Calculated properties

Ti5Mo3 (Pmm2, orthorhombic), Ta substitutional on Ti (Ta_Ti) (site 1 of 4), on 1 of 20 sublattice sites
functional: GGA-PBEsol
density of states within about 0.4 eV of the Fermi level: 1.402 states/eV per atom

AuCu2AlS4 (I-42m), Zn substituting for Al, 1 in 4
functional: r²SCAN
density of states within about 0.4 eV of the Fermi level: 0.604 states/eV per atom

SrAgCuSi2 (I-4m2, tetragonal), Zn substitutional on Ag (Zn_Ag), on 1 of 5 sublattice sites
functional: LDA
density of states within about 0.4 eV of the Fermi level: 0.307 states/eV per atom

ThPt4Ge12 (Im-3), neutral Th interstitial, 34-atom cell
functional: r²SCAN
density of states within about 0.4 eV of the Fermi level: 0.342 states/eV per atom

Y3RuGa3Ge2 (P31m, trigonal), neutral Ga-on-Ge antisite (Ga_Ge), calculated in a cell of 27 atoms
functional: GGA-PBEsol
density of states within about 0.4 eV of the Fermi level: 0.400 states/eV per atom

HfSnSe2Te2 (P-3m1, trigonal), neutral Sn-on-Hf antisite (Sn_Hf), calculated in a cell of 24 atoms
functional: MS-B86bl
density of states within about 0.4 eV of the Fermi level: 0.217 states/eV per atom

BaMoO3 (P63/mmc, hexagonal), Bi substitutional on Mo (Bi_Mo), on 1 of 8 sublattice sites
functional: HISS
density of states within about 0.4 eV of the Fermi level: 0.220 states/eV per atom

AgCu7 (Fmmm, orthorhombic), Zn substitutional on Ag (Zn_Ag), on 1 of 4 sublattice sites
functional: r2SCAN+SOC
density of states within about 0.4 eV of the Fermi level: 0.286 states/eV per atom